First-principles data

compound & system & functional & remark & initial-state O 1s core-level shift (CLS) from the mean O binding energy in the defect-free film [eV] & defect-induced initial-state shift in the O 1s binding energy of the same atom [eV] \\
\hline
low-density non-crystalline InGaZnO$_{4}$ (mass density 5.24 g/cm³) & O atom (bonded to 2 Ga and 2 Zn; 2.25 Å from the defect) at interstitial H (charge -1; as a hydroxyl; nearest metals Ga at 2.6 Å, In at 2.7 Å, In at 2.7 Å, In at 2.9 Å and Zn at 3.0 Å) & r2SCAN & not checked against measurements; a learned potential made the glass; metals trap two of the electrons, and in HSE06 such forms are almost never as stable as charge +1; includes a lasting rearrangement of the glass; without the cell's charged background, about 0.2 eV higher per unit of positive charge; with the core hole its sign may differ & 0.63 & 0.00 \\